Computed values

At the PET-OMat-S (machine-learned potential) level, Al4CoCu2Rh in Cmm2, orthorhombic shows a mixing energy relative to RhCuAl2 and CoCuAl2 in the Cmme structure of 7.073 meV/atom.